Simulation summary

1. pyrite-type GeN2: r2SCAN germanium phonon band centre 272 cm-1, nitrogen phonon band centre 672 cm-1
2. beta-FeB (space group Pnma): r2SCAN iron phonon band centre 246 cm-1, boron phonon band centre 583 cm-1
3. Ca4(CN2)N2 (space group Pnma): r2SCAN calcium phonon band centre 217 cm-1, carbon phonon band centre 836 cm-1, nitrogen phonon band centre 449 cm-1
4. Ba6TeSe2S3 (space group C2/m): r2SCAN+rVV10 barium phonon band centre 87 cm-1, tellurium phonon band centre 94 cm-1, selenium phonon band centre 108 cm-1, sulfur phonon band centre 169 cm-1
5. MoCa2F8 (space group C2/m): r2SCAN+U calcium phonon band centre 234 cm-1, molybdenum phonon band centre 244 cm-1, fluorine phonon band centre 305 cm-1
6. BaCoOsO6 (space group P312): r2SCAN+U barium phonon band centre 88 cm-1, cobalt phonon band centre 335 cm-1, osmium phonon band centre 201 cm-1, oxygen phonon band centre 462 cm-1
7. anti-ThCr2Si2-type BiGd2O2: r2SCAN DOS-weighted average phonon frequency ωav 232 cm-1, first-moment Debye temperature 446 K, widest phononic band gap 112 cm-1, zero-point energy correction 43.2 meV/atom, specific heat at constant volume at 298 K 0.195 J/g·K
8. SnBrCl (space group Pnma): r2SCAN+rVV10 tin phonon band centre 79 cm-1, bromine phonon band centre 89 cm-1, chlorine phonon band centre 152 cm-1
9. CrScZnO4 (space group Imma): r2SCAN+U zinc phonon band centre 179 cm-1, scandium phonon band centre 299 cm-1, chromium phonon band centre 310 cm-1, oxygen phonon band centre 464 cm-1
10. BrCl (space group Cmcm): r2SCAN+rVV10 bromine phonon band centre 105 cm-1, chlorine phonon band centre 169 cm-1
11. AgPd2(PO4)2 (space group Fddd): r2SCAN DOS-weighted average phonon frequency ωav 443 cm-1, first-moment Debye temperature 850 K, widest phononic band gap 265 cm-1, zero-point energy correction 82.4 meV/atom, specific heat at constant volume at 298 K 0.436 J/g·K
12. orthorhombic InLiSe2: r2SCAN+rVV10 lithium phonon band centre 326 cm-1, indium phonon band centre 126 cm-1, selenium phonon band centre 136 cm-1